At the r2SCAN level, Sr4PbO6 (R-3c, rhombohedral) shows a magnetization M of 0.00 Bohr magnetons per atom.